DFT results

Compound, Space group, Case, Functional, Surface energy [J/m2]
Ge4Te3S, P2/c, (111) surface, r2SCAN+rVV10, 0.4
Pd4Ag7Au, P-1, (001) surface, r2SCAN+rVV10, 1.4
Co2 Ga1 Ge2 (10-10) surface, P-3m1, no spin, r2SCAN, 1.3
Ta5GaSn2, I4/mcm, (112) surface, r2SCAN, 2.0